Calculated properties

r2SCAN predicts that AuScS2 (space group R-3m, no. 166) has a ρ of 5.59 g/cm^3, an energy relative to the most stable decomposition products of 24 meV/atom and an E_coh of 4.73 eV atom⁻¹.

r2SCAN+rVV10 predicts that KInTe2 (space group I4/mcm, no. 140) has a K0 of 22 GPa.